DFT results

Formula; Space group; Functional; Result
LaUO2(CN2); Cm; r2SCAN; "Vzz at the La nucleus 8.40 ×10²¹ V/m²; quadrupole asymmetry parameter for lanthanum 0.11; abs(CQ) for La 41.8 MHz; highest nuclear quadrupole resonance frequency of lanthanum 8.95 MHz; Vzz at the C nucleus -3.92 ×10²¹ V/m²; quadrupole asymmetry parameter for carbon 0.04"
Ag2SiS3; P21/c; r2SCAN; "Vzz at the Si nucleus -2.66 ×10²¹ V/m²; quadrupole asymmetry parameter for silicon 0.84"
ordered LaPtSb0.5P0.5; P3m1, no. 156; r2SCAN; "Vzz at the Sb nucleus -6.35 ×10²¹ V/m²; quadrupole asymmetry parameter for antimony 0.00; abs(CQ) for Sb 83.3 MHz; highest nuclear quadrupole resonance frequency of antimony 25.0 MHz; Vzz at the P nucleus -7.34 ×10²¹ V/m²; quadrupole asymmetry parameter for phosphorus 0.00"
Ga4SiO8; C2/m; r2SCAN; "Vzz at the Si nucleus -5.18 ×10²¹ V/m²; quadrupole asymmetry parameter for silicon 0.35"